DFT results

- CsAuCd4As2 (R-3m): DFT (r2SCAN) magnetic moment per atom 0.00 μB per atom
- CsLiPdBr6 (F-43m): r2SCAN+rVV10 electric field gradient V_zz at the Br site 60.75 10²¹ V/m², bromine quadrupole asymmetry parameter 0.12, pure quadrupole resonance frequency of Br-79 227.25 MHz, ⁷⁹Br quadrupolar coupling constant C_Q 453.45 MHz